{"compound": "LuThAl6", "space_group": "P-6m2, hexagonal", "method": "PBEsol", "compression modulus [GPa]": 85}